LDA run on AlN (wurtzite), In content 33.3% of cation sites, ε = -2% (biaxial), (0001) film, Al₃₂In₁₆N₄₈ SQS supercell, collective wurtzite-to-wurtzite inversion via the layered-hexagonal geometry (remark: not checked against measurements) finished: switching barrier = 651.1 meV per formula unit, energy of the reversed state relative to the start, with the dopants left in place = -0.2 meV per formula unit, spontaneous polarization (half the charge switched along c) = 137.4 μC/cm²
scalar-relativistic r2SCAN run on isolated neutral Na–Ni atom pair, lowest-energy electronic solution found finished: highest occupied orbital energy (0.15 Å apart) = -2.00 eV, highest occupied orbital energy (0.2 Å apart) = -2.34 eV, highest occupied orbital energy (0.25 Å apart) = -2.35 eV, highest occupied orbital energy (0.3 Å apart) = -5.61 eV, highest occupied orbital energy (0.35 Å apart) = -5.21 eV, highest occupied orbital energy (0.4 Å apart) = -4.79 eV
PBEsol ΔSCF on r2SCAN+rVV10 geometries run on bare (0001)-oriented ruthenium surface, C atom (in C6H6N; bonded to H and 2 C, and to Ru of the surface; C-C 1.43 to 1.44 Å, C-surface Ru 2.17 Å; one of 3 alike) of the adsorbed product of the step aniline → NHPh* + H* (aniline dissociates at a bond to H), adsorbed at an areal density of 0.99/nm² (remark: not checked against measurements; the product may have lower forms) finished: core-level C 1s binding-energy shift (relative to C bonded to H and 2 C in gaseous aniline, 1.39 and 1.40 Å from its heavy neighbours, after adding the adsorbate-free surface's work function) = -0.50 eV
transition-state theory on optB88-vdW//r2SCAN+rVV10 run on Mo (110), bare, reaction Mo(NtBu)2(NMe2)2 → Mo(NtBu)(NMe2)2* + NtBu* (Mo(NtBu)2(NMe2)2 = bis(tert-butylimido)bis(dimethylamido)molybdenum) at a full inhibitor layer of bis(dimethylamino)dimethylsilane (bound by SiMe2(NMe2)2 → SiC6H17N2* + ½ H2; 2.0 per nm²), less one molecule per cell,, supercell area 1.54 nm², p_gas = 10 Pa (remark: not checked against measurements; an unconfirmed saddle; the inhibitors move aside, over an unknown barrier; with estimated vibrations) finished: Arrhenius activation energy of the reaction from the adsorbed state (250 °C) = 0.24 eV, log10 of the rate constant of the reaction from the adsorbed state in s⁻¹ (250 °C) = 10.8, log10 of the reverse rate constant in s⁻¹ (250 °C) = 6.9, log10 of the forward rate per site in s⁻¹, ignoring the reverse reaction (250 °C) = 4.1
r2SCAN run on hexagonal Si3 Ti5 [P6₃/mcm], Ta interstitial migration (remark: not checked against measurements) finished: migration barrier (along [001]) = 1.17 eV, upper bound on the migration barrier (in all three dimensions) = 3.35 eV, solution energy at the highest saddle (against bulk Ta) = 4.22 eV, energy of the true interstitial above the lowest form, where it takes a host atom's site = 0.43 eV, migration barrier as a true interstitial, never resting on a host atom's site = 0.74 eV
HSE06 ΔSCF on r2SCAN+rVV10 geometries run on β-Si₃N₄(0001) surface with 6.0 NH₂ and 6.0 NH groups per nm², C atom (in C2H4O; bonded to 3 H and C) of reacted MeCHO (turned into C2H6NO (with NH2 from the slab, on Si)), adsorbed at an areal density of 0.67/nm² (remark: not checked against measurements; other products may be lower) finished: core-level C 1s binding-energy shift (relative to C bonded to 3 H and C in gaseous MeCHO) = -2.41 eV
PBE0-D3(BJ) run on gas-phase reaction Pd(dmap)2 + H2O → Pd(OH)(dmap) + Hdmap, dmap: 1-dimethylamino-2-propoxo (remark: not checked against measurements; the saddle lies below the separated products; the barrier from the reactants' complex may be much higher) finished: activation enthalpy at 298 K (one step, from separated reactants) = 53.6 kJ/mol, activation entropy at 298 K and 1 bar (one step, from separated reactants) = -152 J/(mol K)
HSE06+D3(BJ)//r2SCAN+rVV10 run on Ag_4 cluster on monolayer WS₂, lowest-energy structure found, unreacted with the surface (remark: the same calculation in r2SCAN+rVV10 missed its lab check) finished: binding energy per atom against isolated adatoms (positive if bound) = 0.87 eV, binding energy per atom against free atoms (positive if bound) = 1.58 eV, energy to split into adsorbed clusters of 2 and 2 atoms = 1.19 eV